formula	case	functional	remark	excess activation energy of vacancy-mediated hopping over Pd's own (hop barrier difference less vacancy binding) [eV]
Ti on Pd's site in amorphous Pd80Si20	mean over sites	DFT (r2SCAN)	this method missed its lab check; a learned potential made the glass; sites were chosen for an easy hop of the host's atom	0.15